{"compound": "CrF4", "space_group": "I4_1md", "method": "r2SCAN+U", "energy separation to the next valence band of the same spin [eV]": 0.22}
{"compound": "NiCr(PO4)2", "space_group": "P2_1/m", "method": "r2SCAN+U", "energy separation to the next valence band of the same spin [eV]": 0.07}
{"compound": "KBiMnBr6", "space_group": "P-31c", "method": "r2SCAN+U+rVV10", "energy separation to the next valence band of the same spin [eV]": 0.00}
{"compound": "K3Ni2AsO6", "space_group": "C2/m", "method": "r2SCAN+U", "energy separation to the next valence band of the same spin [eV]": 0.00}
{"compound": "NaAg2SnF8", "space_group": "P2/m", "method": "r2SCAN+rVV10", "energy separation to the next valence band of the same spin [eV]": 0.30}
{"compound": "Sr3FeScO6", "space_group": "R-3c", "method": "r2SCAN+U", "energy separation to the next valence band of the same spin [eV]": 0.00}
{"compound": "VI3", "space_group": "C2/c", "method": "r2SCAN+U+rVV10", "energy separation to the next valence band of the same spin [eV]": 0.00}
{"compound": "MgPuBr6", "space_group": "P-31m", "method": "r2SCAN+rVV10", "energy separation to the next valence band of the same spin [eV]": 0.00}